Simulation summary

r²SCAN+D3(BJ) predicts that TaSn₂S₆ in C2/m has a bulk modulus B0 of 37 GPa.

PET-OMat-S (machine-learned potential) predicts that Mg₂Hf₂Zr in I4/mmm has an average volume per atom of 22.5 A^3/atom.